{"compound": "Cd2GeS4", "space_group": "I-42m", "method": "ensemble Monte Carlo (on r²SCAN's valleys corrected by HSE06)", "average electron velocity over the first 50 nm at 20 kV/cm [10⁷ cm/s]": 0.39, "v_drift (electrons, F = 20 kV/cm) [10⁷ cm/s]": 0.436}